Formula & Symmetry & Case & Theory & Remark & Result \\
\hline
stishovite (SiO2) & - & substitutional N impurity at the O site, on 1 of 16 sublattice sites & PBE+D3(BJ) & - & net spin magnetic moment per cell 1 μB; highest spin moment of any atom 0.660 μB \\
theta-Al2O3 & - & neutral Al vacancy defect (6-fold site), supercell size: 30 atoms & DFT-PBEsol & - & net spin magnetic moment per cell 3 μB; highest spin moment of any atom 0.421 μB \\
BN & No. 187 & substitutional C impurity at the N site (site 1 of 2), 12.5% C substitution & DFT (LDA) & - & net spin magnetic moment per cell 0.912 μB; highest spin moment of any atom 0.355 μB \\
willemite-II Si3N4 & - & substitutional Al impurity at the Si site, on 1 of 12 sublattice sites & DFT-PBE & - & net spin magnetic moment per cell 0.999 μB; highest spin moment of any atom 0.065 μB \\
LaH2F & P6/mmm & O substituting for H, 4.17% O & PBE+D3 & doubtful & net spin magnetic moment per cell 0.000 μB; highest spin moment of any atom 0.000 μB \\
InGaN2 & P3m1 & Zn substituting for Ga, 1 in 9 & DFT-PBE & doubtful & net spin magnetic moment per cell 0.282 μB; highest spin moment of any atom 0.027 μB \\
LiYS2 & No. 166 & substitutional Ti impurity at the Y site, 25% Ti substitution & PBE+U & - & net spin magnetic moment per cell 1 μB; highest spin moment of any atom 0.885 μB \\
GeSiN2O & P1 & neutral N vacancy (next to 2 Ge and 1 Si), 30-atom cell & DFT-PBEsol & doubtful: it relaxed to a cell whose proportions differ from the given one's by over 8% & net spin magnetic moment per cell 1 μB; highest spin moment of any atom 0.272 μB \\
Li2TaNbO6 & R3 & W substituting for Nb, 1 in 4 & DFT-PBEsol & - & net spin magnetic moment per cell 0.998 μB \\
PaCl5 & No. 15 & neutral Cl vacancy defect (site 1 of 3), supercell size: 36 atoms & r²SCAN+D3(BJ)-ATM & - & net spin magnetic moment per cell 1 μB; highest spin moment of any atom 0.249 μB \\
TiO2 & No. 227 & substitutional F impurity at the O site, 25% F substitution & B3LYP & doubtful & net spin magnetic moment per cell 0.111 μB; highest spin moment of any atom 0.038 μB \\
MgZnO2 & No. 166 & neutral Mg vacancy defect, biaxially strained by +2.4% in the (0001) plane ({111} in cubic notation), cell of 28 atoms & DFT (LDA) & doubtful: the moment doesn't fit the electron count, so bands are partly filled on this k-mesh & net spin magnetic moment per cell 1.774 μB; highest spin moment of any atom 0.140 μB \\
InGa3S4 & No. 156 & substitutional Cl impurity at the S site (site 1 of 4), 2.78% Cl substitution & BLYP+D3(BJ) & doubtful & net spin magnetic moment per cell 0.008 μB; highest spin moment of any atom 0.001 μB \\
MoS2 & - & substitutional P impurity at the S site in a sheet, 7.14% P substitution & DFT-PBE & doubtful: the moment doesn't fit the electron count, so bands are partly filled on this k-mesh & net spin magnetic moment per cell 0.775 μB; highest spin moment of any atom 0.089 μB \\
Sr2MgReO6 & Fm-3m & N substituting for O, 1 in 24 & DFT-PBE & - & net spin magnetic moment per cell 2.628 μB; highest spin moment of any atom 0.333 μB \\
ZrSn3S4Se4 & No. 156 & substitutional Sb impurity at the S site (site 1 of 4), on 1 of 12 sublattice sites & PBE+D3(BJ) & doubtful: the moment doesn't fit the electron count, so bands are partly filled on this k-mesh & net spin magnetic moment per cell 0.750 μB; highest spin moment of any atom 0.098 μB \\